HSE06 run on monoclinic HfNa2NiO4 (space group P2/m, #10) finished: theoretical least direct gap = 4.87 eV, theoretical band gap with spin-orbit coupling = 4.85 eV